Calculated properties

With mBJ, we obtain for Cu$_{2}$ScAlO$_{4}$ (C2/m) (-1% uniaxial strain along [010]) a calculated minimum direct band gap of 2.208 eV.